Computed values

| Formula | Space group | Method | Result |
|---|---|---|---|
| ordered BaMg0.5Zn1.5 | Cmcm, no. 63 | DFT (r2SCAN) | unscreened free-electron (Drude) plasma energy 2.84 eV; lowest principal unscreened plasma frequency 1.40 eV; lowest plasmon excitation energy 9.39 eV; localized surface plasmon resonance quality factor −ε1/ε2 at 633 nm 0.15; fraction of incident sunlight absorbed by an opaque specimen 42 %; T_lum (film thickness 10 nm) 27 % |
| BaCu2Al3 | P6/mmm, no. 191 | DFT (r2SCAN) | ρλ figure of merit along the worst transport axis 16.8 ×10⁻¹⁶ Ω m² |